Simulation summary

With r2SCAN, we obtain for orthorhombic NiGe a twice the first moment of the Eliashberg function α²F(ω) of 96 meV² and a logarithmic moment ω_log of the Eliashberg spectral function at the r2SCAN level, after any spin-orbit correction of 17.8 meV.
Calculations on orthorhombic Ba6IrAu (No. 43) with r2SCAN yield a twice the first moment of the Eliashberg function α²F(ω) of 8 meV² and an Allen-Dynes logarithmic average frequency ω_ln calculated with the r2SCAN functional of 5.3 meV.
Calculations on hexagonal Ba2Ni2Cu (No. 186) with r2SCAN yield a twice the first moment of the Eliashberg function α²F(ω) of 30 meV² and a logarithmic moment ω_log of the Eliashberg spectral function at the r2SCAN level, after any spin-orbit correction of 7.0 meV.